Computed values

1. 3C-SiC (space group F-43m), vacancy of Si next to interstitial H, 3C polytype, charge -1, spin 1, about C3v symmetry, nucleus: C with 4 Si at 1.87 to 1.91 Å, 2.97 Å from the atom with the most spin, mean of 3 alike: HSE06 smallest-magnitude principal value of the ¹³C hyperfine tensor 3.72 MHz, intermediate-magnitude principal value of the ¹³C hyperfine tensor 3.77 MHz, largest-magnitude principal value of the ¹³C hyperfine tensor 7.88 MHz, core spin-polarisation contribution to the ¹³C Fermi contact term -1.29 MHz
2. C (space group Fd-3m), Mg on C's site, charge 0, spin 1, about C3v symmetry, nucleus: C with 4 C at 1.49 to 1.56 Å, 1.49 Å from the atom with the most spin, mean of 6 alike: HSE06 smallest-magnitude principal value of the ¹³C hyperfine tensor -4.91 MHz, intermediate-magnitude principal value of the ¹³C hyperfine tensor -7.91 MHz, largest-magnitude principal value of the ¹³C hyperfine tensor -8.95 MHz, core spin-polarisation contribution to the ¹³C Fermi contact term -0.16 MHz